Computed values

| Compound | Theory | Smallest bond length between Si of the adsorbate and Mo of the surface [Å] | Smallest bond length between O of the adsorbate and Mo of the surface [Å] | C-H bond length of the adsorbed species [Å] | C-Si bond length of the adsorbed species [Å] | Si-O bond length of the adsorbed species [Å] | O-H bond length of the adsorbed species [Å] |
|---|---|---|---|---|---|---|---|
| Si(CH3)(OH) adsorbed on Mo(110) | rev-vdW-DF2 | 2.45 | 2.28 | 1.10 | 1.88 | 1.84 | 0.98 |